Simulation summary

formula  case  method  remark  electric quadrupole coupling constant C_Q of the O-17 nucleus [MHz]
low-density amorphous structure of InGaZnO4 at 5.53 grams per cubic centimetre  O atom (bonded to 1 In, 1 Ga and 1 Zn at 1.85 to 2.06 Å), quenched, defect-free, sample ID 4  HSE06 on r²SCAN geometries  such values missed their lab check; a learned potential made the glass  5.09